Computed values

When Hf3ZrO (space group Pm-3m) is calculated with r2SCAN meta-GGA, the volume is 18.3 Å³ per atom.
When Ca₂Pd₃Si (space group R3̄m, no. 166) is calculated with PET-OMat-S (machine-learned potential), the volume is 18.6 Å³ per atom.
We ran r2SCAN+rVV10 on Ir2Ni (space group P-3m1) (-2% uniaxial strain along [11-20]) and found that its volume is 12.9 Å³ per atom.
When MnAu4 (space group C2/m) is calculated with PBEsol+SOC (remark: not the ground state), the net magnetic moment is 0.00 μB per atom. Measurements on MnAu4 (Ni4Mo type, I4/m) find a saturation moment per atom of 0.83 μB (0 K, ordered state).
When AgF (space group P6₃/mmc, no. 194) (+1.2% biaxial strain in the (0001) plane) is calculated with HSE06 hybrid DFT (remark: doubtful: it relaxed to a cell whose proportions differ from the given one's by over 8%; without LO-TO splitting), the highest zone-center phonon frequency is 316 cm⁻¹.
We ran HSE03+SOC on IrCu₇ (space group Fm3̄m, no. 225) and found that its density of states within about 0.2 eV of the Fermi level is 0.322 states/eV per atom.
We ran PET-MAD-S 1.6 (machine-learned potential) on GeSn₆C (space group P3m1, no. 156) (+1.2% biaxial strain in the (0001) plane) and found that its volume is 29.2 Å³ per atom.
We ran DFT (PBEsol) on LiIn₂SbTe₂ (space group I4̄m2, no. 119) (-1.5% biaxial strain in the (110) plane) and found that its calculated smallest direct gap is 0.326 eV.
We ran HSEsol on TlSbTeO6 (space group P312) (+2% biaxial strain in the (0001) plane, other dimensions held) and found that its calculated smallest direct gap is 2.880 eV.
When SnCSi (space group Imm2, no. 44) (-1.2% biaxial strain in the (001) plane) is calculated with CHGNet 0.3.0 (machine-learned potential), the volume is 17.2 Å³ per atom.
We ran r2SCAN+D3(BJ) on Zr₃Ti₃Ge₂As (space group P6̄2m, no. 189) (+2% biaxial strain in the (0001) plane, other dimensions held) and found that its density of states within about 0.2 eV of the Fermi level is 0.365 states/eV per atom, its energy relative to the unstrained cell is 14.34 meV/atom and its mean in-plane stress, positive in tension is 6.302 GPa.
We ran DFT-LDA on LaNi₃Cu₂ (space group P6/mmm, no. 191) (+1.2% biaxial strain in the (0001) plane) and found that its density of states within about 0.2 eV of the Fermi level is 0.563 states/eV per atom.
When NbV₂Zn₃ (space group C2/m, no. 12) is calculated with r2SCAN meta-GGA, the lowest optical phonon at the zone centre (negative if imaginary) is 144.0 cm⁻¹.
When PtAs2 (space group Pa-3) is calculated with HSE06 hybrid DFT, the calculated band gap is 0.69 eV. In experiments on PtAs2 (Pa-3), the band gap is 0.5 eV (polycrystal, thermal gap, approximate, sintered sample, resistivity vs temperature).
We ran PET-OMAD-S (machine-learned potential) on MoSi2-type Au2Al (space group I4/mmm) (+2% biaxial strain in the (110) plane) and found that its energy relative to the unstrained cell is 4.966 meV/atom and its mean in-plane stress, positive in tension is 2.373 GPa.
When Ba₂ScSbO₆ (space group Fm3̄m, no. 225) is calculated with DFT (PBEsol), the shear modulus (Hill average) is 97.55 GPa, the Young's modulus (Hill average) is 241.3 GPa, the elastic constant C11 is 284.9 GPa, the elastic constant C12 is 86.67 GPa and the elastic constant C44 is 96.52 GPa.
When YLaAl₂Si₂ (space group P3̄m1, no. 164) is calculated with r2SCAN meta-GGA, the density of states within about 0.2 eV of the Fermi level is 0.245 states/eV per atom, the Drude plasma energy (mean over directions) is 2.741 eV, the Drude plasma energy (along c) is 2.336 eV, the resistivity times mean free path, ρλ (mean over directions) is 36.66 10⁻¹⁶ Ω m², the resistivity times mean free path, ρλ (in the basal plane) is 32.76 10⁻¹⁶ Ω m² and the resistivity times mean free path, ρλ (along c) is 48.15 10⁻¹⁶ Ω m².
We ran CHGNet 0.3.0 (machine-learned potential) on K₂CoF₂Br₂ (space group C2/m, no. 12) (+1% biaxial strain in the (001) plane) and found that its energy relative to the unstrained cell is 0.431 meV/atom and its mean in-plane stress, positive in tension is 0.287 GPa.
When VMo₂B₂ (space group P4/mbm, no. 127) is calculated with DFT (PBEsol), the volume is 10.6 Å³ per atom.
We ran r2SCAN+SOC on Mg₂Au₃Zn₃ (space group Amm2, no. 38) and found that its density of states within about 0.2 eV of the Fermi level is 0.222 states/eV per atom.
We ran MS0 on AgHg2ScSe3S (space group Cm) (on the lattice of AgHg2GaSe3S) and found that its calculated band gap is 0.96 eV.
When ordered W₀.₅Mo₀.₅Ru (space group Cmmm, no. 65) is calculated with DFT (PBEsol), the density of states within about 0.2 eV of the Fermi level is 0.998 states/eV per atom, the mean Fermi velocity is 5.133 10⁵ m/s, the shear modulus (Hill average) is 134.5 GPa, the Young's modulus (Hill average) is 353.4 GPa, the Drude plasma energy (mean over directions) is 8.567 eV and the resistivity times mean free path, ρλ (mean over directions) is 4.543 10⁻¹⁶ Ω m².
When ordered Cs₀.₅Li₀.₅AuF₄ (space group Imm2, no. 44) is calculated with r2SCAN meta-GGA, the calculated band gap is 2.45 eV.
We ran GLLB-SC on BeZnSeTe (space group P3m1, no. 156) and found that its hole mass (harmonic mean over directions) is 0.362 m_e.